one N atom on unsupported defective graphene (single C vacancy) was studied in rev-vdW-DF2 on r²SCAN+rVV10 geometries (remark: barely checked against measurements), where its binding energy (at its deepest site, against the free atom, positive if bound) equals 11.98 eV, its energy relative to ½ N2 (at its deepest site) equals -6.87 eV and its energy relative to an adatom on the pristine sheet (at its deepest site) equals -11.20 eV. Within r²SCAN+rVV10//rev-vdW-DF2, RhCl on the (211) surface of rhodium (remark: the same calculation in rev-vdW-DF2 missed its lab check; the slab's lower magnetic state isn't used) is found to have a formation energy (against Rh(s), HCl(g) and H2(g)) of -1.38 eV. pseudomorphic Ru on Pd(111) (3 monolayers) was studied in r²SCAN+rVV10 (remark: the program warned about an electronic state; the slab's magnetism may be an artefact), where its work function equals 5.06 eV, its shortest distance from the first layer to substrate Pd equals 2.71 Å, its Bader charge per atom of the first layer equals 0.08 e, its magnitude of the top layer's Hirshfeld spin moment per atom equals 0.00 μB and its top layer's d-band centre relative to the Fermi level equals -1.51 eV. the elementary step TiNBr2* → TiNBr* + Br* at the N/Ti-terminated (100) surface of TiN was studied in r²SCAN+rVV10//rev-vdW-DF2 (remark: this method puts whole depositions too far uphill), where its reaction energy (each species adsorbed separately) equals 0.99 eV. Within RPBE//rev-vdW-DF2, the reaction Al(CH3)3* → Al(CH3)2* + CH3* on Al/Ni-terminated NiAl(110) precovered with 8.5 CO per nm² (0.94 nm² cell) (remark: this method puts whole depositions too far uphill; it may split as it lands) is found to have a reaction energy (each species adsorbed separately) of 0.93 eV. A Hg atom occupying a Hf lattice site in baddeleyite-type hafnium(IV) oxide (spin magnetic moments of 0 and 1 μB in charge states 0 and -1, respectively) was studied in HISS (remark: a lower electronic state was found; the carrier changes its orbital on the way; one vibration describes it poorly; the host also self-traps holes; such barriers missed their lab check, and real ones can be far lower), where its classical capture barrier from the configuration-coordinate curves (hole capture at charge -1) equals 0.11 eV and its Marcus capture barrier (hole capture at charge -1) equals 0.16 eV. The reaction Ga(OCH3)2* + F* + Si(CH3)3(OCH3)(g) → Ga(OCH3)3* + SiF(CH3)3(g) at a top Ga atom (originally bonded to 3 F and 2 O) on fluorinated β-Ga2O3(010), with 11.6 F per nm² (1.37 nm² cell) was studied in ωB97M-V//r²SCAN+rVV10 (remark: not checked against measurements; a state may be metastable; the surface is metastable, as it has a lower form), where its reaction energy of the ligand's uptake equals -0.46 eV. TiO2 in its rutile form ((001)-oriented I212121 film, biaxial misfit strain um = +0.5%, parent rutile cell axes ordered a ≤ b) was studied in GGA-PBEsol (remark: the same calculation in r2SCAN+rVV10 missed its lab check; its symmetry isn't settled; r2SCAN+rVV10 missed a lab check of how strain shifts anatase's soft mode; undoped rutile TiO2 comes out much too soft), where its soft-mode frequency along a equals 92 cm-1, its soft-mode frequency along b equals 92 cm-1, its soft-mode frequency along c equals 82 cm-1, its soft-mode share of the ionic permittivity along a equals 0.13, its soft-mode share of the ionic permittivity along b equals 0.13 and its soft-mode share of the ionic permittivity along c equals 0.94.